Within optB88-vdW, Ba2TiPbO6 [Fm-3m, #225] (remark: doubtful) is found to have a mean electron effective mass of 0.35 electron masses.